Within r2SCAN, RbNa(N3)2 in I4/mcm is found to have a net spin moment of 0.00 μB per atom.